Computed values

[SOGGA] barium strontium lead selenide (Ba2SrPbSe4) (P2/m), neutral missing Ba atom (v_Ba) (site 2 of 2), 32-atom cell, chemical potentials of the pure elements (remark: doubtful: it includes the strain energy of another functional's geometry): ΔEf = 6.73 eV